Crystal & Symmetry & Case & Method & Remark & Highest Γ-point phonon frequency [cm⁻¹] \\
\hline
BaCe4Y4 & I4/mmm & - & SevenNet-0 (machine-learned potential) & doubtful: it relaxed to a cell whose proportions differ from the given one's by over 8%; without LO-TO splitting & 117 \\
CoNi5 & P4/mmm & - & PET-OMat-S (machine-learned potential) & without LO-TO splitting & 285 \\
InGa3SbAs3 & P3m1 & - & PET-OMat-S (machine-learned potential) & without LO-TO splitting & 241 \\
Cd2PtO4 & Cmmm & - & MACE-MPA-0 (machine-learned potential) & without LO-TO splitting & 508 \\
Zn2SnSe4 & I-42m & - & SevenNet-0 (machine-learned potential) & without LO-TO splitting & 203 \\
Zr2PtSi2 & Immm & - & PBEsol & without LO-TO splitting & 461 \\
Mn2Zn5Ga & Pbam & - & PET-OMat-S (machine-learned potential) & without LO-TO splitting & 227 \\
Hf4Si2CO & P-3m1 & - & HSE06 & without LO-TO splitting & 630 \\
PtPd2Cu & P4/mmm & - & HSE06 & without LO-TO splitting & 228 \\
La2Rh3Cd & R-3m & - & HSE06 & without LO-TO splitting & 267 \\
In2Ge5 & R-3m & - & PET-OMat-S (machine-learned potential) & without LO-TO splitting & 155 \\
C7H9NO6S & P-1 & at 1.5 GPa & rVV10 & without LO-TO splitting & 3146 \\
Ti4GaSiC2 & P-6m2 & - & PET-OMat-S (machine-learned potential) & without LO-TO splitting & 631 \\
VMnCoPd & Pmmm & - & LDA & doubtful; without LO-TO splitting & 282 \\
TaGeNi12Ga2 & I4/mmm & - & MACE-MPA-0 (machine-learned potential) & without LO-TO splitting & 258 \\
BaRu2BiP & I4mm & - & PBEsol & without LO-TO splitting & 371 \\